When the (013) orthorhombic IrRuY2 surface (Pmma) is calculated with r2SCAN, the E_vac − EF is 3.57 eV.

When the (010) orthorhombic NO2TaTi2 surface (Amm2) is calculated with r2SCAN, the E_vac − EF is 3.85 eV.

When the (001) monoclinic Fe5Pd3 surface (C2/m) is calculated with r2SCAN, the E_vac − EF is 4.37 eV.

When the (112) tetragonal Al3Ru8Sn2Ta3 surface (P4/mmm) is calculated with r2SCAN+rVV10, the E_vac − EF is 4.37 eV.

We ran r2SCAN+rVV10 on the (010) orthorhombic yttrium monosilicide surface (Cmcm) and found that its E_vac − EF is 4.50 eV.

When the (100) tetragonal GaMnPdRh surface (I-4m2) is calculated with r2SCAN, the E_vac − EF is 4.39 eV.

When the (001) tetragonal LaSbSc surface (I4/mmm) is calculated with r2SCAN, the E_vac − EF is 2.18 eV.

We ran r2SCAN on the (100) A15 Nb3Pt surface and found that its E_vac − EF is 4.11 eV.

We ran r2SCAN+rVV10 on the (100) surface of Rb4Ta5W10N20 (Pmm2) and found that its E_vac − EF is 2.09 eV.

When the (100) surface of RbCa3Nb4O13 (Pmc21) is calculated with r2SCAN, the E_vac − EF is 1.35 eV.

We ran r2SCAN on the (103) tetragonal AlPd4Sr surface (P4/mmm) and found that its E_vac − EF is 3.64 eV.

We ran r2SCAN on the (120) surface of Ti3BO (Pmn21) and found that its E_vac − EF is 3.40 eV.